Computed values

Q: What does RPBE//rev-vdW-DF2 give for surface decomposition of Al(CH3)F2* to Al(CH3)F* + F* on the Al termination of Al3Ta(110) (remark: the top lies below the separated reactants or products)?
A: The activation energy (Ea) relative to the adsorbed reactant state is 0.63 eV and the energy of the activated complex relative to the reactant in the gas phase is -0.79 eV.

Q: What does rev-vdW-DF2 give for CH3C(CH)CH3(ads) → CH3C(C)CH3(ads) + H(ads) on the Ru(0001) surface (remark: this method missed its lab check)?
A: The activation energy (Ea) relative to the adsorbed reactant state is 0.11 eV.

Q: What does optB88-vdW//rev-vdW-DF2 give for Al(Me-amd)(CH3)* → Al(CH3)* + Me-amd* on Al/Co-terminated CoAl(110) (Me-amd: N,N'-dimethylacetamidinate) (remark: the same calculation in rev-vdW-DF2 missed its lab check)?
A: The activation energy (Ea) relative to the adsorbed reactant state is 0.21 eV.

Q: What does RPBE//rev-vdW-DF2 give for the reaction Hf(HN(CH3)2)(NH)* → Hf(NH)* + HN(CH3)2* on Hf/N-terminated HfN(100) (remark: the program warned about an electronic state)?
A: The activation energy (Ea) relative to the adsorbed reactant state is 1.11 eV.